Calculated properties

With r2SCAN, we obtain for CuIrNSr2 in P4/mmm, no. 123 an elastic shear modulus of 39.6 GPa, an E of 101 GPa, a transverse contraction ratio of 0.28, a density of 6.81 g cm⁻³, a hydrostatic bulk modulus of 64.8 GPa and a universal anisotropy index A^U of 3.1.
With r2SCAN, we obtain for PtSi2 in C2/m an elastic shear modulus of 56.9 GPa, an E of 153 GPa, a transverse contraction ratio of 0.34, a density of 8.87 g cm⁻³, a hydrostatic bulk modulus of 160 GPa and a universal anisotropy index A^U of 1.8.
Calculations on Pd2Pt5Cu in I4/mmm with r2SCAN yield an elastic shear modulus of 71.8 GPa, an E of 196 GPa, a transverse contraction ratio of 0.36, a density of 17.6 g cm⁻³, a hydrostatic bulk modulus of 236 GPa and a universal anisotropy index A^U of 0.58.
Calculations on IrCuZn6 in Pmm2 with r2SCAN yield an elastic shear modulus of 52.7 GPa, an E of 140 GPa, a transverse contraction ratio of 0.33, a density of 10 g cm⁻³, a hydrostatic bulk modulus of 134 GPa and a universal anisotropy index A^U of 0.29.